Simulation summary

## Na-Ba-Hg-Bi compound NaBaHgBi (No. 216), neutral missing barium atom, simulation box of 32 atoms
r²SCAN results
mean outward NN displacement Δr around the defect: -0.553 Å
max. displacement of host atoms: 1.070 Å

## Ti-Pt-Cu-Al compound TiPtCuAl (No. 216), neutral titanium-on-platinum antisite defect, pure-element reservoirs, 32-atom supercell
vdW-DF3-opt1 results
remark: doubtful: it includes the strain energy of another functional's geometry
formation energy E_f: 2.9 eV

## hafnium zirconium chromium nitride (Hf2ZrCr2N5) (No. 166)
PBEsol+DMFT results
max. long-lived d moment (PM state): 2.721 μ_B
largest unscreened (instantaneous) d-shell local moment: 2.992 μ_B

## Nb-Ir compound Nb4Ir5 (No. 139)
TM results
average DOS within approximately ±0.4 eV of the Fermi level: 0.721 states/eV per atom

## V-Cr-Co compound V4CrCo (No. 123), (110) slab, 6.1 Å thin film
r²SCAN results
remark: doubtful
net spin moment: 0.1 μB/atom

## CuIn2Sn2 (C2/c), (010) surface, 11.5 Å film
r²SCAN results
workfunction: 4.0 eV

## ordered Cd0.5Hg0.125Zn0.375Se (No. 156), sulfur dopant on a selenium site (site 4 of 8), 1 in every 24 substituted
r²SCAN results
ΔE_sub: -0.2 eV

## mercury bismuth arsenide (HgBiAs) (No. 156), (11-20) slab, 6.1 Å thin film
PBEsol results
average DOS within approximately ±0.2 eV of the Fermi level: 0.051 states/eV per atom

## barium lanthanum antimonide (BaLaSb) (No. 139)
HSEsol results
average DOS within approximately ±0.4 eV of the Fermi level: 0.875 states/eV per atom

## La-Ag-Cu compound La2AgCu, slab cut parallel to the (110) plane, ≈8-Å-thick layer
v2-sregTM results
average DOS within approximately ±0.2 eV of the Fermi level: 1.219 states/eV per atom

## cesium sodium aluminum fluoride (Cs2NaAlF6) (No. 225), neutral missing aluminum atom, simulation box of 40 atoms
mTASK results
total magnetic moment per cell: 2.999 μ_B
largest on-site spin moment: 0.366 μ_B

## Ti-Co-Al compound Ti3Co5Al2 (No. 123)
SevenNet-0 (machine-learned potential) results
elastic modulus C44: 74.11 GPa
VRH Poisson's ratio: 0.346
polycrystalline longitudinal elastic wave velocity v_l: 6.019 km/s
transverse elastic wave velocity in the polycrystal: 2.923 km/s
θ_D from elastic constants: 419.6 K

## F4O2OsRb2 (No. 12)
SevenNet-0 (machine-learned potential) results
bulk modulus K: 23 GPa

## SrMgPt2Zn (I-4m2), (100) surface, 4.2 Å film
HSE06 results
remark: doubtful: it includes the strain energy of another functional's geometry
surface energy per unit area: 1.0 J m⁻²

## calcium tin nitride (Ca4Sn2N), slab cut parallel to the (001) plane, thickness ≈ 7 Å, indices referred to the ordered cell, Cd substituted for the outermost Ca
MS-PBEl results
average DOS within approximately ±0.2 eV of the Fermi level: 0.342 states/eV per atom

## Ti-Nb compound TiNb3 (No. 225), (110) slab, 18.4 Å thin film
r2SCAN+SOC results
remark: doubtful
average DOS within approximately ±0.2 eV of the Fermi level: 1.628 states/eV per atom